When LuSe (#194) is calculated with MS-PBEl, the calculated VBM–CBM gap is 0.0 eV.

When YScC3N6 (#11) (2 + 2 superlattice) is calculated with DFT-HSE06, the R(589 nm) is 14.45 %, the refractive index at 589 nm is 2.227, the extinction coefficient at 589 nm is 0.000, the refractive index at 193 nm is 2.308 and the extinction coefficient at 193 nm is 1.526.